According to DFT (LDA), TiSiO₄ in #109 (remark: doubtful: it includes the strain energy of another functional's geometry) has a ΔH_mix relative to TiO₂ (P42/mnm) and SiO₂ (P42/mnm) of 75.72 meV atom⁻¹.